First-principles data

According to DFT-LDA, CaIrO3-type GeMgO3 (remark: doubtful: it includes the strain energy of another functional's geometry) has an enthalpy of formation of -2.4 eV/atom. Experiment gives GeMgO3 (phase not stated) a formation enthalpy of -1208.3 kJ/mol (298 K).

At the PET-OMat-S+D3(BJ) (machine-learned potential) level, hexagonal ordered GaTe0.5S0.5 (P63mc) shows a minimum optical phonon frequency ω_min at the Γ point (imaginary modes negative) of 17.37 1/cm.

According to r²SCAN, TiNb2Ge6 (C222) has an a-axis lattice constant of 4.948 Å, a length of lattice vector b of 8.594 Å, a lattice parameter c of 6.780 Å, a mass density of 7.712 g/cm³, a mean NN distance of 2.662 Å and a mean bond length at the Ge site for 10-fold coordination of 2.785 Å.

At the PET-MAD-S 1.6 (machine-learned potential) level, monoclinic Cu2GeHgSSe3 (Cm) shows a minimum optical phonon frequency ω_min at the Γ point (imaginary modes negative) of 39.21 1/cm.

According to HSE, the point defect Ti_Cu in rhombohedral β-CCuNS (1 out of 16) has an energy of substitution of 0.4 eV.

At the HSE level, the point defect Mg_Fe in cubic Fe2MnSi (Fm-3m) (1 out of 16) shows a DOS near EF (about ±0.4 eV) of 0.447 states/eV per atom, a spin polarisation of the electronic states near the Fermi level of -35.10 %, a cell spin magnetic moment of 58.12 μB and a highest spin moment of any atom of 3.113 μB.

At the HSE level, the point defect Ga_Cd in orthorhombic CdNa2Sb2Yb (Pmc21) (1 out of 4) shows a calculated widest gap in the density of states around EF of 0.268 eV and a calculated energy of the lowest unoccupied state relative to the highest occupied state of 0.000 eV.

At the HSE12s level, the tetragonal ordered Ta0.1Nb0.9(110) surface (P4/mmm) (d_slab = 6.9 Å) (remark: doubtful: it includes the strain energy of another functional's geometry) shows a surface energy per unit area of 2.4 J m⁻².

At the r²SCAN level, the point defect Vac_Mn[0] in tetragonal MnPPt5 (P4/mmm) (periodic cell with 28 atoms) shows a mean outward displacement of first-shell atoms from the defect site of -0.023 Å and a largest host-atom relaxation distance of 0.042 Å.

At the HSE level, Pd substituting for Pt in L12 Pt3Ag (Pm-3m) (1 in 24) shows a DOS near EF (about ±0.4 eV) of 0.630 states/eV per atom.

According to SevenNet-l3i5 (machine-learned potential), M-fergusonite LuNbO4 has an enthalpy of formation of -3.1 eV/atom.

At the HSE level, triclinic ordered Ru2Ta1.5Nb0.5C3 (P1) shows a calculated bandgap energy of 0.0 eV.